Ru in P63/mmc, Ti-H pair (Ti on Ru's site and interstitial H), 96-site supercell | PBEsol on rescaled r²SCAN geometries (remark: not checked against measurements) | E_b of the most stable configuration found (E_b > 0 for attraction): 0.167 eV